Simulation summary

r²SCAN gives Ca2CuAlO5 in Ima2 a Cu 3d orbital occupancy per atom of 8.9, an occupied Cu 3d band centre relative to EF of -4.00 eV, an Al 3p orbital occupancy per atom of 0.7, an occupied Al 3p band centre relative to EF of -4.44 eV, an O 2p orbital occupancy per atom of 5.2 and an occupied O 2p band centre relative to EF of -3.17 eV.